TiC/HfO2 (2.5 nm)/SiO2 (0.7 nm) gate stack with 3 vacancies in the oxygen plane, 4 vacancies in the contact plane and 3 N plus 1 O in the second plane
functional: Tsu-Esaki tunnelling with the PBEsol/HSE06 barrier and PBEsol band mass
log10 of the gate leakage: -4.52 A/cm²